Computed values

At the HSE06 on r2SCAN geometries level, cubic BN (F-43m) with C on 3.12% of the B sites (2.7×10²¹ cm⁻³) (periodic array of neutral dopants, at the undoped r2SCAN lattice, site symmetry 3m, no spin-orbit coupling) (remark: not checked against measurements) shows a calculated host Eg without dopants of 5.785 eV and a calculated eigenvalue gap between occupied and empty bands of the doped system on the k-mesh used of 1.628 eV.